Task: estimate the r2SCAN meta-GGA result for ZrAu<sub>3</sub>(010) [Pmmn] (outermost layer 2 Au, subsurface ZrAu).
Answer: workfunction 4.98 eV

Q: What does r2SCAN+rVV10 give for BeGeSb<sub>2</sub>(101) [I-42d] (outermost layer half a plane of Sb, subsurface Be)?
A: The workfunction is 4.45 eV.

Q: What does r2SCAN meta-GGA give for the (001) surface of Sr2MgReO6 [I4/m] (ending in half a plane of Sr2O2 over MgReO4)?
A: The workfunction is 1.66 eV.

Q: What does r2SCAN meta-GGA give for YMnRuSi<sub>2</sub>(101) [I-4m2] (outermost layer half a plane of Y, subsurface Mn)?
A: The workfunction is 3.36 eV.

Q: What does r2SCAN meta-GGA give for NbSn<sub>2</sub>(010) [Fddd] (outermost layer Sn, subsurface Nb<sub>2</sub>Sn<sub>2</sub>)?
A: The workfunction is 4.07 eV.

Task: estimate the r2SCAN meta-GGA result for Heusler TmAu<sub>2</sub>In(100) (outermost layer 2 Au, subsurface TmIn).
Answer: workfunction 4.57 eV

Task: estimate the r2SCAN meta-GGA result for Mn<sub>5</sub>Si<sub>2</sub>(001) [P4<sub>1</sub>2<sub>1</sub>2] (outermost layer MnSi, subsurface 2 Mn, MnSi and 2 Mn).
Answer: workfunction 4.51 eV

Q: What does r2SCAN meta-GGA give for ZrMn<sub>6</sub>Sn<sub>6</sub>(10-10) [P6/mmm] (outermost layer half a plane of Sn, subsurface 4 Mn)?
A: The workfunction is 4.15 eV.

Q: What does r2SCAN meta-GGA give for NiRuGa<sub>2</sub>(111) [P4/mmm] (outermost layer NiRuGa<sub>2</sub>, subsurface NiRuGa<sub>2</sub>)?
A: The workfunction is 4.89 eV.

Task: estimate the r2SCAN meta-GGA result for Y<sub>3</sub>Mg<sub>3</sub>IrPdCu(11-20) [P-6] (outermost layer Y, subsurface Mg).
Answer: workfunction 3.04 eV

Task: estimate the r2SCAN meta-GGA result for rock-salt VN(311) [Fm-3m] (outermost layer half a plane of V, subsurface N).
Answer: workfunction 3.55 eV
When VN (Fm-3m) is measured, the work function is 2.75 eV (thermionic emission).

Task: estimate the r2SCAN meta-GGA result for Sc<sub>6</sub>Zr<sub>2</sub>O(001) [C2/m] (outermost layer 2 Sc, subsurface O).
Answer: workfunction 3.64 eV

Task: estimate the r2SCAN meta-GGA result for the (0001) surface of Gd2CBr [P63/mmc] (ending in Gd over C).
Answer: workfunction 3.60 eV

Task: estimate the r2SCAN meta-GGA result for the (001) surface of HoRh2Si2 [I4/mmm] (ending in Ho over Si).
Answer: workfunction 2.81 eV

Task: estimate the r2SCAN meta-GGA result for BaInGa(20-1) [C2/m] (outermost layer Ba, subsurface Ga).
Answer: workfunction 2.51 eV

Task: estimate the r2SCAN meta-GGA result for Chevrel-phase SrMo<sub>6</sub>S<sub>8</sub>(10-11) (outermost layer half a plane of Sr, subsurface S).
Answer: workfunction 3.92 eV

Task: estimate the r2SCAN meta-GGA result for YMgGa(10-10) [P-62m] (outermost layer YMgGa, subsurface Mg).
Answer: workfunction 3.49 eV

Q: What does r2SCAN meta-GGA give for Ag<sub>3</sub>Sb(001) [Pmm2] (outermost layer Ag, subsurface Ag and Ag)?
A: The workfunction is 4.47 eV.

Q: What does r2SCAN meta-GGA give for LaRhSn(11-20) [P-62m] (outermost layer Sn, subsurface 2 La)?
A: The workfunction is 2.76 eV.

Q: What does r2SCAN meta-GGA give for the (010) surface of Ti3GaN [Cmcm] (ending in 1.5 Ga (out of 2 Ga) over 2 Ti)?
A: The workfunction is 4.33 eV.

Task: estimate the r2SCAN meta-GGA result for HfTaSn(001) [I4/mmm] (outermost layer Hf, subsurface Sn).
Answer: workfunction 3.71 eV

Task: estimate the r2SCAN meta-GGA result for the (211) surface of TiTa3N4 [Pm-3m] (ending in TiTaN2 over Ta2N2).
Answer: workfunction 4.18 eV

Task: estimate the r2SCAN meta-GGA result for NbCoIrZn(111) [F-43m] (outermost layer Zn, subsurface Ir).
Answer: workfunction 4.84 eV

Q: What does r2SCAN meta-GGA give for VOs(100) [Pm-3m] (outermost layer Os, subsurface V)?
A: The workfunction is 4.38 eV.

Q: What does r2SCAN meta-GGA give for ScTiN<sub>2</sub>(10-14) [R-3m] (outermost layer ScTiN<sub>2</sub>, subsurface ScTiN<sub>2</sub>)?
A: The workfunction is 2.44 eV.

Task: estimate the r2SCAN meta-GGA result for the (10-10) surface of ZrCo3B2 [P6/mmm] (ending in B over 2 Co).
Answer: workfunction 5.33 eV

Task: estimate the r2SCAN meta-GGA result for Ni<sub>2</sub>AlO<sub>4</sub>(111) [Fd-3m] (outermost layer Ni, subsurface Al).
Answer: workfunction 3.37 eV

Q: What does r2SCAN meta-GGA give for the (110) surface of La2Ni5C3 [P4/mbm] (ending in half a plane of Ni over C)?
A: The workfunction is 3.22 eV.

Q: What does r2SCAN meta-GGA give for the (101) surface of Sc3Mg2 [P4/mmm] (ending in ScMg over ScMg and 2 Sc)?
A: The workfunction is 3.34 eV.

Q: What does r2SCAN meta-GGA give for theta-CuGa<sub>2</sub>(100) [P4/mmm] (outermost layer half a plane of Ga, subsurface Cu)?
A: The workfunction is 4.37 eV.

Task: estimate the r2SCAN meta-GGA result for spinel CuV<sub>2</sub>S<sub>4</sub>(311) (outermost layer 3 S, subsurface S).
Answer: workfunction 5.73 eV

Q: What does r2SCAN meta-GGA give for BaNi<sub>2</sub>Ga(10-11) [R-3m] (outermost layer Ga, subsurface Ni)?
A: The workfunction is 3.94 eV.